Calculated properties

Q: What does r²SCAN+rVV10 give for the reaction [C2H5S]* + Ru(EtCp)2 → EtCp* + [C2H5S]Ru(EtCp) (Ru(EtCp)2 = bis(ethylcyclopentadienyl)ruthenium) at a full inhibitor layer of diethyl sulfide (bound by Et2S → C2H5S* + C2H5*; 2.2 per nm²) on bare TiN(100) (1.78 nm² cell) (remark: not checked against measurements; an unconfirmed saddle)?
A: The transition-state energy (relative to the separated reactants) is 0.78 eV and the activation barrier (from the adsorbed state) is 1.61 eV.

Task: estimate the ωB97M-V//r²SCAN+rVV10 result for the reaction Zr(NMe2)4 → Zr(NMe2)3* + NMe2* (Zr(NMe2)4 = tetrakis(dimethylamido)zirconium) at a full inhibitor layer of butanethiol (bound by BuSH + OH* → C4H9S* + H2O; 3.0 per nm²), less one molecule per cell, on hydroxylated monoclinic ZrO2(-111), with 4.5 bridging OH per nm² (1.33 nm² cell) (remark: not checked against measurements; in the adsorbed product the ligand only bridges to the surface).
Answer: reaction energy (from the separated reactants to the adsorbed products) -2.39 eV

Task: estimate the transition-state theory on HSE06-D3(BJ)//r²SCAN+rVV10 result for the reaction C6H11O* + H2 → C6H12O + H* at a full inhibitor layer of 3-hexyne (bound by hexyne + H* → C6H11*; 2.7 per nm²) on amorphous MoO3 with 4.1 OH per nm² (a model of molybdenum's native oxide) (1.46 nm² cell, gas at 10 Pa) (remark: r2SCAN+rVV10 missed its lab check on layers' densities and losses; one patch of a glass that a learned potential made; with estimated vibrations).
Answer: log10 of the rate constant of the reaction from the adsorbed state in s⁻¹ (250 °C) -10.6

Task: estimate the transition-state theory on optB88-vdW//r²SCAN+rVV10 result for MoO2Cl2 adsorbed on a full inhibitor layer of butylphosphonic acid (bound by BuPO3H2 → PC4H10O3* + ½ H2; 4.8 per nm²) on bare Pt(111) (1.67 nm² cell, gas at 10 Pa) (remark: not checked against measurements; with estimated vibrations).
Answer: log10 of the equilibrium fractional coverage by the intact molecule, ignoring reactions (400 °C) -8.3

Q: What does r²SCAN+rVV10 give for the reaction [C6H6N]* + Ru(tmm)(CO)3 → [C6H6N]Ru(tmm)(CO)2* + CO (Ru(tmm)(CO)3 = tricarbonyl(trimethylenemethane)ruthenium) at a full inhibitor layer of aniline (bound by aniline + OH* → C6H6N* + H2O; 4.3 per nm²), less one molecule per cell, on amorphous InGaZnO₄ film surface with an areal OH density of 6.9/nm² (1.16 nm² cell) (remark: a spectator ligand has slipped on or left its metal; one patch of a glass that a learned potential made; the slab has a lower form)?
A: The Bader charge of the reacting N atom at the transition state is -1.30 e, the Bader charge of the reacting Ru atom at the transition state is 0.81 e and the Bader charge of the reacting C atom at the transition state is 1.16 e.

Task: estimate the transition-state theory on optB88-vdW//r²SCAN+rVV10 result for the reaction [C2H3O2]* + Ru(cymene)(chd) → [C2H3O2]Ru(cymene)* + chd (Ru(cymene)(chd) = (1,3-cyclohexadiene)(p-cymene)ruthenium) at a full inhibitor layer of acetic acid (bound by AcOH + OH* → C2H3O2* + H2O; 3.4 per nm²) on amorphous SiO₂ film surface with an areal OH density of 4.1/nm² (1.45 nm² cell, gas at 10 Pa) (remark: not checked against measurements; from a constrained structure, not a true saddle; one patch of a glass that a learned potential made; the products lie above the transition state; the slab has a lower form; with estimated vibrations).
Answer: log10 of the net rate per site in s⁻¹, ignoring competing reactions (150 °C) -25.4, log10 of the net rate per site in s⁻¹, ignoring competing reactions (250 °C) -20.2 and log10 of the net rate per site in s⁻¹, ignoring competing reactions (350 °C) -16.9

Q: What does optB88-vdW//r²SCAN+rVV10 give for the reaction O-H* + MoO2(acac)2 → O-MoO2(acac)* + Hacac (MoO2(acac)2 = bis(acetylacetonato)dioxomolybdenum) at a full inhibitor layer of (dimethylamino)trimethylsilane (bound by SiMe3(NMe2) + H* → SiC3H9* + C2H7N; 2.7 per nm²) on amorphous Al₂O₃ film surface with an areal OH density of 7.2/nm² (1.11 nm² cell) (remark: not checked against measurements; one patch of a glass that a learned potential made; the slab has a lower form)?
A: The reaction energy (from the separated reactants to the adsorbed products) is -0.88 eV and the reaction energy (from the separated reactants to the separated products) is -0.28 eV.

Task: estimate the transition-state theory on rev-vdW-DF2//r²SCAN+rVV10 result for the reaction WCl5 → WCl4* + Cl* on pristine Mo(110) (1.12 nm² cell, gas at 10 Pa) (remark: this method missed its lab check on sticking probabilities; a lower path may exist; a structure isn't fully relaxed; with estimated vibrations).
Answer: log10 of the net rate per site in s⁻¹, ignoring competing reactions (150 °C) 4.1, log10 of the net rate per site in s⁻¹, ignoring competing reactions (250 °C) 4.1, log10 of the net rate per site in s⁻¹, ignoring competing reactions (350 °C) 4.0 and log10 of the net rate per site in s⁻¹, ignoring competing reactions (450 °C) 4.0

Task: estimate the transition-state theory on rev-vdW-DF2//r²SCAN+rVV10 result for the reaction Cl* + Hf(OtBu)4 → OtBu* + HfCl(OtBu)3 (Hf(OtBu)4 = tetrakis(tert-butoxo)hafnium) on chlorinated monoclinic HfO2(-111), with 2.3 terminal Cl and 6.9 bridging Cl per nm² (1.31 nm² cell, gas at 10 Pa) (remark: this method missed its lab check on sticking probabilities; a higher saddle may lie on the way; crowded by its periodic images; includes the strain of a crowded layer).
Answer: log10 of the net rate per site in s⁻¹, ignoring competing reactions (150 °C) -24.0, log10 of the net rate per site in s⁻¹, ignoring competing reactions (250 °C) -20.7, log10 of the net rate per site in s⁻¹, ignoring competing reactions (350 °C) -18.4 and log10 of the net rate per site in s⁻¹, ignoring competing reactions (450 °C) -16.8

Task: estimate the r²SCAN+rVV10 result for the reaction HfCp(NMe2)3 → C11H22HfN3* + H* (by C-H scission; HfCp(NMe2)3 = (cyclopentadienyl)tris(dimethylamido)hafnium) on bare TiC(100) slab (1.21 nm² cell) (remark: not checked against measurements).
Answer: reaction energy (from the separated reactants to the adsorbed products) -1.21 eV

Q: What does transition-state theory on r²SCAN+rVV10 give for H2 adsorbed on amorphous Ta2O5 with 4.7 OH per nm², carrying the product of O-H* + Mo(PhEt)2 → O-Mo(PhEt)(PhEt·H)* (1.27 nm² cell, gas at 10 Pa) (remark: not checked against measurements; includes a rearrangement of the surface; one patch of a glass that a learned potential made; the precursor's own reaction is doubtful; the slab has a lower form)?
A: The log10 of the equilibrium fractional coverage by the intact molecule, ignoring reactions (250 °C) is -6.8.

Q: What does transition-state theory on HSE06-D3(BJ)//r²SCAN+rVV10 give for the reaction O-[C6H11]* + MoO2Cl2 → O-MoOCl2(O[C6H11])* at a full inhibitor layer of 3-hexyne (bound by hexyne + H* → C6H11*; 2.8 per nm²), less one molecule per cell, on native cobalt oxide, modelled as wurtzite CoO(0001) with 5.7 bridging OH/nm² (1.40 nm² cell, gas at 10 Pa) (remark: not checked against measurements; an unconfirmed saddle; its electronic state is in doubt; with estimated vibrations)?
A: The log10 of the rate constant of the reaction from the adsorbed state in s⁻¹ (400 °C) is -5.9.

Q: What does transition-state theory on rev-vdW-DF2//r²SCAN+rVV10 give for the reaction [C4H9S]* + MoCl5 → Cl* + [C4H9S]MoCl4 at a full inhibitor layer of butanethiol (bound by BuSH + OH* → C4H9S* + H2O; 3.8 per nm²), less one molecule per cell, on disordered RuO₂ layer on Ru(0001), with 3.8 OH per nm² (a model of ruthenium's native oxide) (1.57 nm² cell, gas at 10 Pa) (remark: not checked against measurements; from a constrained structure, not a true saddle; its electronic state is in doubt; one patch of a glass that a learned potential made; the reference layer relaxed to a lower form; with estimated vibrations)?
A: The log10 of the reaction probability per collision (400 °C) is -1.2.

Task: estimate the r²SCAN+rVV10 result for MoCl5 adsorbed on a full inhibitor layer of (dimethylamino)trimethylsilane (bound by SiMe3(NMe2) → SiC5H14N* + H*; 2.7 per nm²), less one molecule per cell, on bare CoSi2(111), ending in a Si-Co-Si trilayer (1.10 nm² cell) (remark: not checked against measurements; the adsorbed precursor is ionized, so this holds only at about one per cell).
Answer: molecular adsorption energy (negative if bound) -1.38 eV

Task: estimate the transition-state theory on optB88-vdW//r²SCAN+rVV10 result for the reaction N-H* + Hf(MeCp)2Me(OMe) → N-Hf(MeCp)2(OMe)* + CH4 (Hf(MeCp)2Me(OMe) = methoxo(methyl)bis(methylcyclopentadienyl)hafnium) on 2×1 reconstruction of Si(100) with one NH₂ and one H coadsorbed on each dimer and NH₂ at the same end of every dimer in a row (1.18 nm² cell, gas at 10 Pa) (remark: r2SCAN+rVV10 missed its lab check on sticking probabilities).
Answer: log10 of the reverse rate constant in s⁻¹ (250 °C) -8.1 and log10 of the reaction probability per collision (250 °C) -9.1

Q: What does rev-vdW-DF2//r²SCAN+rVV10 give for bis(tert-butylimido)bis(dimethylamido)molybdenum adsorbed on a full inhibitor layer of butanethiol (bound by BuSH → C4H9S* + ½ H2; 6.1 per nm²) on pristine W(110) (1.48 nm² cell) (remark: not checked against measurements)?
A: The molecular adsorption energy (negative if bound) is -0.51 eV.

Q: What does r²SCAN+rVV10 give for MoF6 adsorbed on bare Ta(110) (1.23 nm² cell) (remark: the adsorbed molecule has a nearly broken bond)?
A: The change in the cell's dipole moment on adsorption (positive if its positive end points outward) is -0.39 e Å, the change in work function on adsorption is 0.58 eV, the zero-point correction to the adsorption energy is -0.04 eV and the harmonic entropy of adsorption (250 °C, 1 bar) is -144 J/(mol K).

Q: What does transition-state theory on optB88-vdW//r²SCAN+rVV10 give for the reaction HfCp(NMe2)3 → C11H22HfN3* + H* (by C-H scission; HfCp(NMe2)3 = (cyclopentadienyl)tris(dimethylamido)hafnium) on bare NiAl(110) (0.92 nm² cell, gas at 10 Pa) (remark: r2SCAN+rVV10 missed its lab check on sticking probabilities; crowded by its periodic images)?
A: The Arrhenius activation energy of the reaction from the adsorbed state (250 °C) is 1.21 eV and the log10 of the rate constant of the reaction from the adsorbed state in s⁻¹ (250 °C) is 3.7.

Q: What does r²SCAN+rVV10 give for the reaction Ru(C6H6)(chd) → C12H13Ru* + H* (by C-H scission; Ru(C6H6)(chd) = (benzene)(1,3-cyclohexadiene)ruthenium) on pristine Cu(111) (0.88 nm² cell)?
A: The C-H distance at the transition state (a bond that the reaction breaks) is 1.78 Å, the lower bound on the transition state's imaginary frequency is 784 cm-1 and the zero-point correction to the transition-state energy (relative to the separated reactants) is -0.24 eV.

Q: What does transition-state theory on rev-vdW-DF2//r²SCAN+rVV10 give for the reaction Ge-H* + Hf(NMe2)4 → Ge-Hf(NMe2)3* + HNMe2 (Hf(NMe2)4 = tetrakis(dimethylamido)hafnium) on H-terminated Ge(100)-(2×1), one H per surface dimer atom (1.28 nm² cell, gas at 10 Pa) (remark: this method missed its lab check on sticking probabilities)?
A: The log10 of the net rate per site in s⁻¹, ignoring competing reactions (150 °C) is 1.2, the log10 of the net rate per site in s⁻¹, ignoring competing reactions (250 °C) is 0.5, the log10 of the net rate per site in s⁻¹, ignoring competing reactions (350 °C) is 0.0 and the log10 of the net rate per site in s⁻¹, ignoring competing reactions (450 °C) is -0.3.

Q: What does transition-state theory on optB88-vdW//r²SCAN+rVV10 (no better than guessing on published processes) give for the initial uptake of MoO2Cl2 with no inhibitor on bare WC(0001), ending in W versus amorphous HfO2 with 6.7 OH per nm² (precursor at 10 Pa) (remark: r2SCAN+rVV10 missed its lab check on sticking probabilities; first steps on ideal surfaces, not a film's selectivity; one patch of a glass that a learned potential made; this approach missed its lab check on selectivity; uptake on WC(0001) may be too high)?
A: The log10 of the uptake rate on WC(0001) over that on HfO2 (250 °C) is 0.0, the log10 of the uptake rate on WC(0001) over that on HfO2 (400 °C) is 0.0 and the log10 of the uptake rate on WC(0001) over that on HfO2 (550 °C) is 0.1.

Q: What does optB88-vdW//r²SCAN+rVV10 give for the reaction Si-H* + Hf(MeCp)2Me(OMe) → Si-OMe* + HfH(MeCp)2Me (Hf(MeCp)2Me(OMe) = methoxo(methyl)bis(methylcyclopentadienyl)hafnium) on hydrogen-terminated 4H-SiC(0001) surface with one H bonded to each topmost Si (0.98 nm² cell) (remark: r2SCAN+rVV10 missed its lab check on barriers; a lower path may exist; on the hexagonally stacked one of this polytype's two terraces)?
A: The activation barrier (from the adsorbed state) is 2.59 eV and the transition-state energy (relative to the separated reactants) is 1.74 eV.

Task: estimate the transition-state theory on r²SCAN+rVV10 result for H2 adsorbed on β-Si3N4(0001) with 6.0 OH and 6.0 NH per nm², carrying the product of Ru(chd)(CO)3 → Ru(chd)(CO)2* + CO (1.50 nm² cell) (remark: not checked against measurements; the reference surface relaxed to a lower form; the slab has a lower form).
Answer: log10 of the rate constant of molecular desorption in s⁻¹ (350 °C) 13.0 and log10 of the rate constant of molecular desorption in s⁻¹ (450 °C) 13.0

Task: estimate the transition-state theory on optB88-vdW//r²SCAN+rVV10 result for the reaction MoO2Cl2 → MoOCl2* + O* at a full inhibitor layer of butanal (bound by butanal → C4H7O* + ½ H2; 3.8 per nm²) on pristine Ru(0001) (1.57 nm² cell, gas at 10 Pa) (remark: not checked against measurements; a higher saddle may lie on the way; an unconfirmed saddle; the inhibitors move aside, over an unknown barrier; with estimated vibrations).
Answer: log10 of the rate constant of the reaction from the adsorbed state in s⁻¹ (400 °C) 10.8